First-principles data

With r²SCAN, we obtain for Ag4Au2In3Sn (Amm2, #38) (remark: doubtful: the cell and its end members may not have kept one structure) a mixing enthalpy with respect to I4mm AuAg2In2 and I4mm AuAg2Sn2 of 8.324 meV per atom.
With r²SCAN, we obtain for Ag2AuInSn (Fmm2, #42) (remark: doubtful: the cell and its end members may not have kept one structure) a mixing enthalpy with respect to I4mm AuAg2In2 and I4mm AuAg2Sn2 of 26.38 meV per atom.